Computed values

When initially bare α-Al2O3(0001), after replacing 7.3 O per nm² by S (surface area of 1.37 nm² per cell) is calculated with r²SCAN+rVV10 (remark: a rebuilt layer, which a real surface needn't reach), the number of broken back bonds in the cell is 9.
We ran rev-vdW-DF2 on an ordered monolayer of the amine C4H11N (R-NH2 → RNH2*, R = butyl) on bare θ-TaN(0001), ending in Ta (5.38 molecules per nm², 2 per cell) (remark: not checked against measurements) and found that its work function of the uncoated surface is 5.28 eV.
When a Ga atom (with a share of the trapped electrons; neighbours O at 1.87, 1.91 and 1.97 Å; nearest metal Ga at 2.40 Å; 1.56 Å from the defect) at an O vacancy holding one H (charge -1; as H on metal; the missing O was bonded to 3 Ga; nearest metals Ga at 1.6 Å, Ga at 1.7 Å, Ga at 2.1 Å, Ga at 3.2 Å and Ga at 3.6 Å) in a-Ga-Zn-O (cation ratio Ga:Zn = 5:1) is calculated with LAK ΔSCF on r²SCAN geometries (remark: not checked against measurements; a learned potential made the glass; metals trap two of the electrons; without the cell's charged background, about 0.2 eV higher per unit of positive charge), the core-level Ga 2p binding-energy shift (relative to its element's mean in the defect-free film) is -0.28 eV.
When the ligand transfer F* + Si(CH3)4 → CH3* + SiF(CH3)3, which hands CH3 to the added Ga atom (originally bonded to 6 F) on GaF3(01-12) + 1 GaF3 unit (surface area of 2.01 nm² per cell) is calculated with r²SCAN+rVV10 (remark: this method missed its lab check on barriers; a higher saddle may lie on the way; a surface atom is also pulled from its site; the barrier may be largely the molecule's release from another site; the product has a lower form; the saddle covers only part of the step; the saddle may be that of another motion), the overall barrier (largest rise from any state to a later one, desorption included) is 1.43 eV.
When the reaction O-Zr(MeCp)2(OMe)* + H2O → O-Zr(MeCp)2(OH)* + MeOH (co-reactant's ligand exchange; following O-H* + Zr(MeCp)2Me(OMe) → O-Zr(MeCp)2(OMe)* + CH4; the grafted Zr is bonded to one O of the surface) on hydroxylated α-cristobalite SiO2(101) (single silanols, 4.9 OH/nm²) (in-plane supercell area of 1.63 nm²) is calculated with HSE06-D3(BJ)//r²SCAN+rVV10 (remark: r2SCAN+rVV10 missed its lab check on barriers; a higher saddle may lie on the way), the activation barrier (from the adsorbed state) is 0.87 eV, the transition-state energy (relative to the separated reactants) is 0.38 eV and the reverse barrier (from the adsorbed products) is 0.85 eV.
We ran r2SCAN on Ge_P-doped InAlP2 (P-4m2) at 3.12% site fraction, 6.8×10²⁰ Ge/cm³ (ordered-alloy model without spin-orbit coupling, periodic arrangement of neutral dopant atoms, undoped bulk r2SCAN cell dimensions) (remark: not checked against measurements) and found that its energy of the conduction valley at 0.21 of the way from Γ to Z relative to the band edge (undoped host) is 0.134 eV, its change on doping in the energy of the conduction valley at 0.21 of the way from Γ to Z relative to the band edge is 0.003 eV, its energy of the conduction valley at R relative to the band edge (undoped host) is 0.267 eV and its change on doping in the energy of the conduction valley at R relative to the band edge is 0.001 eV.
We ran HSE06 ΔSCF on r²SCAN+rVV10 geometries on a C atom (in C2H6N; bonded to 3 H and N; one of 2 alike) of the adsorbed product of the step SiMe3(NMe2) → SiMe3* + NMe2* on bare InAs(110) surface (adsorbate coverage of 0.64 per nm²) (remark: its lab check passed, but had no case like this; the product may have lower forms) and found that its core-level C 1s binding energy (from the vacuum level of the adsorbate-free surface, calibrated to one measured line) is 289.45 eV.
When the gas-phase dissociative ionization e⁻ + MoCl(NCMe)2 → MoCl(NCMe)⁺ + MeCN + 2 e⁻ (NCMe: acetonitrile) is calculated with ωB97M-V//ωB97X-D3(BJ) (remark: not checked against measurements; unsure, as CCSD(T) disagrees), the thermochemical threshold energy at 0 K is 8.41 eV.
We ran optB86b-vdW on r²SCAN geometries on substitutional Sn on the Mo site in Mo2C in Pbcn, orthorhombic (chemical-potential range limited by precipitation of the pure elements or by vacancies forming spontaneously, without other compounds as competing phases) (remark: not checked against measurements) and found that its solution energy (Mo-rich, Sn from bulk Sn) is 3.12 eV and its solution energy (C-rich, Sn from bulk Sn) is 2.84 eV.
When a missing N atom next to substitutional Ti on the Si site in β-Si3N4 (N site with 3 Si ligands, mean bond length 1.73 Å, net spin moment 0 μB when the charge is -1 and 1 μB when it is -2, metastable geometry at charge -2) is calculated with HISS (remark: such values missed their lab check), the relaxation energy (charge -1, from the geometry of charge -2) is 0.67 eV, the Huang Rhys factor (charge -1, from the geometry of charge -2) is 9.2, the effective phonon energy (charge -1, along the -1/-2 configuration coordinate) is 61 meV, the relaxation energy (charge -2, from the geometry of charge -1) is 0.68 eV, the Huang Rhys factor (charge -2, from the geometry of charge -1) is 9.5 and the effective phonon energy (charge -2, along the -1/-2 configuration coordinate) is 60 meV.
When an F atom (bonded to C; one of 3 alike) of gaseous trifluoroacetic acid (CF3COOH) (in the isolated-molecule limit) is calculated with CCSD(T) with a fixed core hole on r²SCAN+rVV10 geometries, the core-level F 1s binding-energy shift (relative to F bonded to H in gaseous HF) is 0.42 eV.
We ran r2SCAN on Sc at the Σ13 (431)[-111] symmetric tilt grain boundary in bcc Mo (0.99 solute atoms per nm²) (remark: this method missed its lab check) and found that its segregation energy from its most stable site in bulk Mo (negative if bound) (most stable site) is -0.73 eV.
When S-on-Zn substitution in the S core of the 30° partial dislocation (Shockley type) in ZnS in F-43m, cubic (Burgers vector 1/6⟨112⟩, line along ⟨110⟩, glide plane (111), core structure: glide set, unreconstructed, one defect per 15.2 Å of line) is calculated with HSE06 on r²SCAN geometries (remark: the same calculation in r2SCAN missed its lab check in Si; the clean core has a lower form, which was corrected for; the core shifts or is rebuilt, so it depends on the defects' spacing), the binding energy to the dislocation (positive if they attract, charge 0) is 1.33 eV and the binding energy to the dislocation (positive if they attract, charge -2) is 0.22 eV.
We ran rev-vdW-DF2 on solid Ti(C8H14NO2)2(NEt2)2 (C8H14NO2 has SMILES COCCN=C(C)C=C(C)[O-]) (molecular crystal, space group P21/c, Z = 4 in the primitive cell, hypothetical structure based on the Zr analogue) (remark: this method missed its lab check on differences between like compounds; this functional's sublimation energies depend on the pseudopotentials) and found that its static sublimation energy (no vibrations) is 154.0 kJ/mol, its sublimation enthalpy at 298 K (estimated as the static energy minus 2RT) is 149.0 kJ/mol, its energy to separate the crystal into unrelaxed molecules is 165.7 kJ/mol and its energy change of a free molecule on relaxing from its shape in the crystal is -11.7 kJ/mol.
When the surface reaction CH2C(CH2)NH* → CH2C(CH2)N* + H* over η2-CuAl(001) (Al/Cu termination, b < c < a setting) is calculated with r²SCAN+rVV10//rev-vdW-DF2 (remark: the same calculation in rev-vdW-DF2 missed its lab check), the activation barrier from the adsorbed reactant is 1.82 eV.
When a 2-atom Nb cluster on Ta(110) (lowest form found, unreacted with the surface) is calculated with RPBE (remark: the same calculation in r2SCAN+rVV10 missed its lab check), the binding energy per atom against isolated adatoms (positive if bound) is 0.35 eV, the energy to detach one atom as an isolated adatom is 0.69 eV, the energy per atom relative to the bulk metal is 0.59 eV and the binding energy per atom against free atoms (positive if bound) is 5.79 eV.
We ran optB88-vdW//rev-vdW-DF2 on RuCl4 on Ru(0001) with 9.8 preadsorbed O atoms per nm² (in-plane cell area 1.02 nm²) (remark: the same calculation in rev-vdW-DF2 missed its lab check on clean surfaces; it may split as it lands) and found that its change in adsorption energy from the clean surface (positive if weaker) is 3.52 eV.
We ran HSE06 on r²SCAN geometries on Zn2SnO4 (P4122) doped with 3.1×10^21 cm^-3 In on Zn sites (12.5% substitution) (charge-neutral periodic doping, site bonded to 4 oxygen atoms, cell fixed to the undoped r2SCAN lattice, dopant site symmetry 2, no spin-orbit interaction) (remark: this method missed its lab check; another form is close in energy, and other methods may prefer it) and found that its optical effective mass along c (undoped host with as many electrons in rigid bands) is 0.556 m_e and its optical effective mass perpendicular to c (undoped host with as many electrons in rigid bands) is 0.573 m_e.
We ran PBEsol on HSE06 geometries on substitutional Cl on the C site next to a C-on-Si antisite in 4H-SiC (4H polytype, charge 0, spin 1/2, on the hexagonal site of C and the quasi-cubic site of Si, about Cs symmetry, nucleus: Cl with 3 Si at 2.18 to 2.51 Å, part of the defect, 2.51 Å from the atom with the most spin) and found that its quadrupole coupling eQVzz/h of ³⁵Cl is 25.1 MHz and its net spin on the atom (in its Voronoi cell) is 0.019 electrons.
When an O atom (bonded to 2 Ga and 1 Zn; 3.20 Å from the defect) at an O vacancy with one H 2.0 Å away (charge -1; as H on metal; the missing O was bonded to 2 Ga and 2 Zn; the metals nearest to the vacant site are Ga at 1.5 Å, Zn at 1.6 Å, Ga at 2.0 Å, Zn at 2.7 Å and Zn at 2.8 Å) in a-Ga-Zn-O (cation ratio Ga:Zn = 2:1) is calculated with LAK on r²SCAN geometries (remark: such values missed their lab check; a learned potential made the glass; metals trap two of the electrons), the quadrupole coupling C_Q of ¹⁷O is 5.03 MHz.
When the etch step *InF + HF(g) → *InF-F + H (on 1 As) (HF splitting its H-F bond; once the site has reacted with 1 HF) on bare In0.5Ga0.5As(110) (1.46 nm² cell) is calculated with r²SCAN+rVV10 (remark: the alloy is an ordered stand-in; the saddle covers only a later part of the step), the In-F distance at the transition state (a bond that the reaction forms) is 2.18 Å, the F-H distance at the transition state (a bond that the reaction breaks) is 1.38 Å and the lower bound on the transition state's imaginary frequency is 779 cm-1.
We ran HSE06 ΔSCF on r²SCAN+rVV10 geometries on a surface Zr atom (bonded to 6 O, and to O of the adsorbate; 1.1 Å below the adsorbate-free surface's top heavy atom) beside reacted acetylacetone (enol) (split into C5H7O2 (on Zr) and H (on O)) on bare m-ZrO2(001) surface (adsorbate coverage of 0.93 per nm²) (remark: its lab check passed, but had no case like this; the surface is metastable, as it has a lower form; other products may be lower; less sure for a transition metal in a compound) and found that its core-level Zr 3d5/2 binding-energy shift (relative to the substrate's own line) is -0.06 eV.
When substitutional Ga on the Ge site next to substitutional Al on the Ge site in rutile GeO2 in P42/mnm, tetragonal (charge 0, spin 1, about Cs symmetry, nucleus: O with 2 Ge at 1.86 to 1.88 Å and 1 Al at 1.87 Å, 2.62 Å from the atom with the most spin, mean of 2 alike) is calculated with r²SCAN on HSE06 geometries, the quadrupole coupling eQVzz/h of ¹⁷O is 5.69 MHz and the net spin on the atom (in its Voronoi cell) is 0.048 electrons.
We ran r2SCAN on substitutional Os on the Ti site in rutile (TiO2) (charge +4, atom: O with 1 Os at 1.84 Å and 2 Ti at 2.13 to 2.16 Å, 1.8 Å from the defect) and found that its Bader charge of O (ground state) is -0.95 e.
We ran optB88-vdW//rev-vdW-DF2 on MoI3 on Si-terminated Mo3Si(110) with 17.7 preadsorbed Si atoms per nm² (in-plane cell area 1.35 nm²) (remark: the same calculation in rev-vdW-DF2 missed its lab check on clean surfaces; the surface itself rearranges; the search may have missed a lower arrangement of the layer) and found that its adsorption energy (negative if bound) is -4.91 eV and its change in adsorption energy from the clean surface (positive if weaker) is 0.23 eV.
We ran ωB97X-D3(BJ) on the gas-phase insertion NbF5 + GeH2 → Nb(GeH2F)F4 and found that its transition-state entropy at 298 K and 1 bar (relative to the separated reactants, singlet path, step 2 of 2) is -154.9 J/(mol K) and its zero-point contribution to the transition-state enthalpy (relative to the separated reactants, singlet path, step 2 of 2) is 12.9 kJ/mol.
We ran HSE06 on substitutional S on the O site in MgO (charge +3, spin 1/2, about C1 symmetry, nucleus: O with 6 Mg at 2.08 to 2.17 Å, 3.35 Å from the atom with the most spin) (remark: this charge is never the stable one) and found that its isotropic ¹⁷O hyperfine coupling a is -1.44 MHz, its axial ¹⁷O hyperfine coupling b (A∥ = a + 2b) is -2.78 MHz, its net spin on the atom (in its Voronoi cell) is 0.015 electrons and its net p spin on the atom (in its PAW sphere) is 0.014 electrons.
We ran ωB97M-V//ωB97X-D3(BJ) on the gas-phase ion-pair formation e⁻ + TeH(OtBu) → TeH⁻ + OtBu⁺ (rearranged) + e⁻ (remark: not checked against measurements) and found that its thermochemical threshold energy at 0 K is 5.89 eV.
When an O atom (of a hydroxyl; neighbours Ga at 1.92 Å (which has 4 O), In at 2.15 Å (6 O); H at 0.989 Å; 0.99 Å from the defect) at an O vacancy holding two H (charge +2; as one H on metal and a hydroxyl; the missing O was bonded to 1 In, 1 Ga and 1 Zn; nearest metals Ga at 1.7 Å, In at 2.3 Å, Zn at 2.4 Å, In at 3.3 Å and Zn at 3.4 Å) in amorphous indium gallium zinc oxide with an atomic ratio of In:Ga:Zn = 2:1:2 is calculated with HSE06 ΔSCF on r²SCAN geometries (remark: a learned potential made the glass; without the cell's charged background, about 0.2 eV higher per unit of positive charge), the core-level O 1s binding-energy shift (relative to its element's mean in the defect-free film) is 1.72 eV.
When the surface reaction HCOOH(ads) + F(ads) → HCOO(ads) + HF(ads) on Ir(211) bearing 12.8 preadsorbed F per nm² (in-plane cell area 1.09 nm²) is calculated with rev-vdW-DF2 (remark: not checked against measurements; the layer rearranges into a higher form than its reference, and a lower one may exist; an adsorbed state may be short-lived), the reaction energy (each species adsorbed separately) is 0.24 eV.
We ran PBEsol + Landauer transport on Ni at the Σ13 (510)[001] symmetric tilt grain boundary in fcc Cu (substituting for Cu, 3.07 solute atoms per nm²) (remark: the same calculation in r2SCAN missed its lab check on pure metals' clean boundaries; the solute hardly binds there; the solute's site lies off the boundary plane; may not be converged) and found that its specific resistance added to the clean boundary's is 0.057 fΩ m², its specific resistance is 0.169 fΩ m², its mean electron reflection probability is 16.0 % and its Landauer conductance per area is 0.9511 ×10¹⁵ S/m².
We ran r²SCAN-D4//ωB97X-D3(BJ) on the gas-phase dissociation NbCl5(NHMe2) → NbCl5 + HNMe2 (remark: not checked against measurements) and found that its bond dissociation energy at 0 K is 1.13 eV.